DFT results

crystal; space group; system; method; remark; result
hafnium zirconate; Pc, #7; H-Y pair (Hᵢ–Y_Zr), polar orthorhombic phase, Hf and Zr in alternate (001) planes, charge -1, spin 1/2, about C1 symmetry, nucleus: Zr with 7 O at 2.04 to 2.31 Å, 3.55 Å from the atom with the most spin; DD-PBE0 on HSE06 geometries; "not checked against measurements; this charge is never the stable one"; quadrupole coupling eQVzz/h of ⁹¹Zr 21.5 MHz
amorphous mixed oxide of indium, gallium and zinc in the atomic proportions 2:1:2; -; O atom (bonded to 1 In and 2 Zn at 1.93 to 2.10 Å), defect-free, quenched sample 7; LAK on r2SCAN geometries; "such values missed their lab check; a learned potential made the glass"; quadrupole coupling C_Q of ¹⁷O -1.38 MHz
hexagonal titanium diboride; P6/mmm, #191; AlB2-type structure, in tension along [2-1-10], other stresses relaxed; RPBE; -; "true tensile stress (at 15% tensile strain) 59.4 GPa; true tensile stress (at 17.5% tensile strain) 63.8 GPa"
Ge_Hf near the a-HfO₂/a-SiO₂ interface; -; 0.1 Å into the amorphous HfO2 from interface 2, at a site bonded to 7 O; HISS; "one site in one model; a metastable level in HSE06; includes a wider rearrangement of the stack; involves a charge at which the stack's own anions bond to each other; not converged with the cell's size; the same calculation in HSE06 missed its lab check"; transition level above valence band of amorphous HfO2 (+2/+1) 2.43 eV
W(110) slab, initially bare, with Br surface coverage of 10.6 atoms per square nanometre; -; reaction HBr(g) → Br(surface) + 1/2 H2(g), 0.85 nm² cell; rev-vdW-DF2//r2SCAN+rVV10; r2SCAN+rVV10 missed its lab check; mean reaction energy (from zero up to this coverage) -1.50 eV
(100) HfF₄; -; reaction Hf(tfac)2* + 2 F* → Hf vacancy + HfF2(tfac)2(g) (tfac = trifluoroacetylacetonate) at a top Hf atom (originally bonded to 6 F), 1.52 nm² cell; RPBE//r2SCAN+rVV10; "not checked against measurements; a state may be metastable"; desorption energy of the etch product -0.28 eV
bare RuAl(110); -; ordered monolayer of the carboxylic acid C12H24O2 (R-COOH → RCOO* + ½ H2, R = undecyl), 5.32 molecules per nm², 2 per cell; optB88-vdW on rev-vdW-DF2 geometries; "not checked against measurements; r2SCAN+rVV10's magnetism here may be an artefact"; reaction energy per molecule (from the uncoated surface and the gas, negative if favourable) -2.72 eV
pristine Ru(0001) slab; -; "band of the twist of CH2 bonded to C and three Ru (mixed with the rock of CH3 bonded to C; one mode per cell) at the reacting site before the step Et* → CH2=CH2* + H* (earlier: Et is adsorbed alone), 1.0 nm² cell"; rev-vdW-DF2; not checked against measurements; infrared intensity (per cell, field normal to the surface) 0.0 km/mol